Computed values

formula, system, functional, remark, result
(101) surface of α-cristobalite SiO₂ bearing 2.4 trimethylsiloxy and 2.4 OH groups per nm², "etch step (*O)Si(CH3)3 + HCl(g) → (*O)SiCl(CH3)2 + CH4(g) (HCl replacing CH3), simulation cell with a 1.63 nm² cross-section parallel to the surface", RPBE//r²SCAN+rVV10, r2SCAN+rVV10 missed its lab check on barriers, "activation barrier relative to the adsorbed state 1.61 eV; relative energy of the transition state, with the separated reactants as zero 1.71 eV; reverse reaction barrier with the products still adsorbed 2.56 eV; overall activation energy with desorption included, taken as the largest climb from any state to a later one 1.71 eV"
"Si(100)-(2×1), with one NH2 and one H on each dimer, and every NH2 on the same side of the row", "reaction N-H* + MgCp2 → N-Mg(C5H5)* + CpH (first ligand exchange), 1.18 nm² cell", HSE06-D3(BJ)//r²SCAN+rVV10, r2SCAN+rVV10 missed its lab check on barriers, energy barrier relative to the adsorbed reactants 0.91 eV; energy of the activated complex with the isolated reactants taken as zero -0.16 eV; E(TS) − E(adsorbed products) 0.40 eV; effective barrier with desorption included (largest climb from any state to a later one along the reaction path) 0.93 eV